Computed values

crystal	space group	method	net moment [μB per atom]
Rh2VGe	I4/mmm	r²SCAN	0.3